1. diamond cubic Si, bismuth at a substitutional site next to the silicon self-interstitial, charge 0, spin 1/2, about Cs symmetry, nucleus: Si with 3 Si at 2.29 to 2.34 Å and 1 Bi at 2.53 Å, part of the defect, 2.53 Å from the atom with the most spin: r²SCAN on HSE06 geometries (remark: the isotropic part lacks core polarization) ²⁹Si Fermi contact term 4.63 MHz, anisotropic ²⁹Si hyperfine constant b (A∥ = a + 2b) -1.34 MHz